Task: estimate the DFT-r2SCAN result for a Zn atom (with a share of the trapped electrons; neighbours O at 1.97, 2.07 and 2.14 Å; nearest metal In at 2.60 Å; 1.72 Å from the defect) at an O vacancy (charge 0; the missing O was bonded to 1 In and 2 Zn; nearest metals Zn at 1.7 Å, In at 1.8 Å, Zn at 2.4 Å, In at 3.5 Å and In at 3.5 Å) in In-Zn-O in the amorphous phase (In:Zn at. ratio 2:1) (remark: such values missed their lab check; a learned potential made the glass; includes a lasting rearrangement of the glass).
Answer: quadrupole coupling C_Q of ⁶⁷Zn 22.6 MHz and field-gradient asymmetry η 0.69

Task: estimate the DFT-r2SCAN result for a Zn atom (bonded to 4 O; 2.49 Å from the defect) at interstitial H (charge -1; as a hydroxyl; nearest metals Zn at 2.5 Å, Zn at 2.5 Å, Zn at 2.5 Å, Zn at 2.6 Å and Zn at 3.1 Å) in In-Zn-O in the amorphous phase (In:Zn at. ratio 1:5) (remark: such values missed their lab check; a learned potential made the glass; it may ionize in a larger cell; metals trap two of the electrons, and in HSE06 such forms are almost never as stable as charge +1).
Answer: quadrupole coupling C_Q of ⁶⁷Zn -25.5 MHz and field-gradient asymmetry η 0.30

Task: estimate the HSE06 on r2SCAN geometries result for a Zn atom (neighbours O at 1.92, 1.95 and 1.98 Å; H at 1.77 Å; nearest metal In at 2.98 Å; 1.76 Å from the defect) at an O vacancy holding one H (charge -1; as H on metal; the missing O was bonded to 4 In; nearest metals In at 1.7 Å, In at 1.8 Å, In at 2.2 Å, In at 2.4 Å and Zn at 3.2 Å) in non-crystalline In–Ga–Zn oxide with [In]:[Ga]:[Zn] = 5:1:3 (remark: such values missed their lab check; a learned potential made the glass; it may ionize in a larger cell; metals trap two of the electrons, and in HSE06 such forms are almost never as stable as charge +1).
Answer: quadrupole coupling C_Q of ⁶⁷Zn 19.3 MHz and field-gradient asymmetry η 0.06

Task: estimate the LAK on r2SCAN geometries result for a Zn atom (bonded to 4 O; 3.92 Å from the defect) at interstitial H (charge -1; as H on metal; nearest metals Zn at 1.6 Å, Zn at 1.7 Å, Zn at 2.9 Å, Zn at 3.1 Å and Ga at 3.2 Å) in Ga-Zn-O in the amorphous phase (Ga:Zn at. ratio 1:2) (remark: such values missed their lab check; a learned potential made the glass; usually not the lowest form at this charge).
Answer: quadrupole coupling C_Q of ⁶⁷Zn 19.6 MHz

Task: estimate the LAK on r2SCAN geometries result for a Zn atom (bonded to 4 O; 2.99 Å from the defect) at interstitial H (charge +1; as a hydroxyl; nearest metals Ga at 2.5 Å, In at 2.6 Å, In at 2.7 Å, Ga at 2.9 Å and Zn at 3.0 Å) in non-crystalline In–Ga–Zn oxide with [In]:[Ga]:[Zn] = 1:1:2 (remark: such values missed their lab check; a learned potential made the glass).
Answer: quadrupole coupling C_Q of ⁶⁷Zn -11.3 MHz

Q: What does DFT-r2SCAN give for a Zn atom (neighbours O at 1.95, 1.98 and 2.04 Å; H at 1.67 Å; nearest metal Zn at 2.71 Å; 1.67 Å from the defect) at an O vacancy holding one H (charge -1; as H on metal; the missing O was bonded to 4 Zn; nearest metals Zn at 1.6 Å, Zn at 1.6 Å, Zn at 1.8 Å, Zn at 2.1 Å and Zn at 3.3 Å) in In-Zn-O in the amorphous phase (In:Zn at. ratio 1:2) (remark: such values missed their lab check; a learned potential made the glass; it may ionize in a larger cell; metals trap two of the electrons, and in HSE06 such forms are almost never as stable as charge +1)?
A: The quadrupole coupling C_Q of ⁶⁷Zn is 21.5 MHz and the field-gradient asymmetry η is 0.69.

Task: estimate the r2SCAN with semicore states result for a Zn atom (bonded to 4 O at 1.93 to 2.01 Å) in amorphous InGaZnO4 (cooled at 3 K/ps) (defect-free, quenched sample 6) (remark: such values missed their lab check; a learned potential made the glass).
Answer: quadrupole coupling C_Q of ⁶⁷Zn 13.7 MHz

Task: estimate the DFT-r2SCAN result for a Zn atom (bonded to 3 O and 1 H; to 4 O without the defect; 1.68 Å from the defect) at an O vacancy holding one H (charge +1; as H on metal; the missing O was bonded to 1 Ga and 2 Zn; nearest metals Zn at 1.7 Å, Zn at 1.8 Å, Ga at 2.9 Å, Zn at 3.0 Å and Zn at 3.5 Å) in Ga-Zn-O in the amorphous phase (Ga:Zn at. ratio 1:5) (remark: such values missed their lab check; a learned potential made the glass).
Answer: quadrupole coupling C_Q of ⁶⁷Zn 48.6 MHz and field-gradient asymmetry η 0.07

Task: estimate the r2SCAN with semicore states result for a Zn atom (bonded to 3 O at 1.85 to 1.89 Å) in non-crystalline In–Ga–Zn oxide with [In]:[Ga]:[Zn] = 1:3:6 (quenched sample no. 5, free of defects) (remark: such values missed their lab check; a learned potential made the glass).
Answer: quadrupole coupling C_Q of ⁶⁷Zn 62.5 MHz

Q: What does HSE06 on r2SCAN geometries give for a Zn atom (bonded to 4 O; to 5 O without the defect; 2.50 Å from the defect) at an O vacancy (charge 0; the missing O was bonded to 3 In and 2 Zn; nearest metals In at 1.5 Å, In at 2.3 Å, In at 2.4 Å, Zn at 2.4 Å and Zn at 2.5 Å) in amorphous In-Ga-Zn oxide (In:Ga:Zn = 4:1:1) (remark: such values missed their lab check; a learned potential made the glass)?
A: The quadrupole coupling C_Q of ⁶⁷Zn is 16.5 MHz.

Q: What does HSE06 on r2SCAN geometries give for a Zn atom (bonded to 4 O; 3.45 Å from the defect) at an O vacancy holding one H (charge +1; as H on metal; the missing O was bonded to 4 Zn; nearest metals Zn at 1.9 Å, Zn at 2.0 Å, Zn at 2.1 Å, Zn at 2.7 Å and Zn at 3.4 Å) in In-Zn-O in the amorphous phase (In:Zn at. ratio 1:3) (remark: such values missed their lab check; a learned potential made the glass)?
A: The quadrupole coupling C_Q of ⁶⁷Zn is 19.7 MHz.

Task: estimate the LAK on r2SCAN geometries result for a Zn atom (neighbours O at 1.84, 1.86 and 2.05 Å; nearest metal Zn at 2.67 Å; 2.53 Å from the defect) at an O vacancy (charge +2; the missing O was bonded to 2 Ga and 1 Zn; nearest metals Ga at 2.0 Å, Ga at 2.1 Å, Zn at 2.5 Å, Ga at 3.3 Å and Ga at 3.4 Å) in Ga-Zn-O in the amorphous phase (Ga:Zn at. ratio 1:1) (remark: such values missed their lab check; a learned potential made the glass; the sign means little, as η is near 1).
Answer: quadrupole coupling C_Q of ⁶⁷Zn 48.1 MHz and field-gradient asymmetry η 0.92

Q: What does LAK on r2SCAN geometries give for a Zn atom (bonded to 4 O; 3.98 Å from the defect) at interstitial H (charge -1; as a hydroxyl; nearest metals Zn at 2.4 Å, Zn at 2.4 Å, Zn at 2.4 Å, Ga at 2.6 Å and In at 2.7 Å) in non-crystalline In–Ga–Zn oxide with [In]:[Ga]:[Zn] = 5:1:6 (remark: such values missed their lab check; a learned potential made the glass; it may ionize in a larger cell; metals trap two of the electrons, and in HSE06 such forms are almost never as stable as charge +1; includes a lasting rearrangement of the glass)?
A: The quadrupole coupling C_Q of ⁶⁷Zn is -17.8 MHz.

Q: What does r2SCAN with semicore states give for a Zn atom (bonded to 5 O at 1.96 to 2.15 Å) in In-Zn-O in the amorphous phase (In:Zn at. ratio 1:1) (quenched sample no. 5, free of defects) (remark: such values missed their lab check; a learned potential made the glass)?
A: The quadrupole coupling C_Q of ⁶⁷Zn is 15.0 MHz.

Q: What does HSE06 on r2SCAN geometries give for a Zn atom (bonded to 4 O; to 5 O without the defect; 3.74 Å from the defect) at an O vacancy (charge +2; the missing O was bonded to 2 Ga and 1 Zn; nearest metals Ga at 2.0 Å, Ga at 2.3 Å, Ga at 2.6 Å, Zn at 2.7 Å and In at 3.4 Å) in amorphous In-Ga-Zn oxide (In:Ga:Zn = 1:4:1) (remark: such values missed their lab check; a learned potential made the glass; includes a lasting rearrangement of the glass)?
A: The quadrupole coupling C_Q of ⁶⁷Zn is 20.6 MHz.

Task: estimate the LAK on r2SCAN geometries result for a Zn atom (bonded to 4 O; 2.39 Å from the defect) at an O vacancy holding two H (charge +2; as one H on metal and a hydroxyl; the missing O was bonded to 1 In, 1 Ga and 1 Zn; nearest metals Ga at 1.7 Å, In at 2.3 Å, Zn at 2.4 Å, In at 3.3 Å and Zn at 3.4 Å) in non-crystalline In–Ga–Zn oxide with [In]:[Ga]:[Zn] = 2:1:2 (remark: such values missed their lab check; a learned potential made the glass; the sign means little, as η is near 1).
Answer: quadrupole coupling C_Q of ⁶⁷Zn 23.9 MHz